Calculated properties

Fe16Al4Ge3O32 (P1) by r²SCAN → max. atomic moment 3.71 Bohr magnetons, μ0M 1.26 T, energy by which FM order is favored over the best competing order -59 meV per magnetic atom